DFT results

Q: What does MACE-MPA-0+D3(BJ) (machine-learned potential) give for monoclinic In$_3$Ga$_3$P$_2$Sb$_2$As$_2$ in No. 5?
A: The longitudinal wave speed c$_L$ in a polycrystal is 4.256 km/s, the S-wave velocity of the polycrystalline material is 2.216 km/s and the elastic Debye temperature θ$_D$ is 247.3 K.

Task: estimate the PET-MAD-S 1.6 (machine-learned potential) result for orthorhombic GaAl$_2$In$_3$P$_3$Sb$_3$ in No. 25.
Answer: longitudinal wave speed c$_L$ in a polycrystal 4.503 km/s, S-wave velocity of the polycrystalline material 2.492 km/s and elastic Debye temperature θ$_D$ 275.3 K